Simulation summary

1. Sc2O2Se [P63/mmc, hexagonal]: HSE06 calculated smallest direct band-gap energy E_g,dir 2.81 eV